ωB97X-D3(BJ) gives gaseous LaCp2Br (name: bromobis(cyclopentadienyl)lanthanum) a shortest La-C distance (center to ligand) of 2.765 Å, a longest La-C distance (center to ligand) of 2.783 Å, a La-Br distance of 2.796 Å, a smallest Br-La-Cp angle of 115 degrees, a largest Br-La-Cp angle of 116 degrees and a Cp-La-Cp angle of 129 degrees.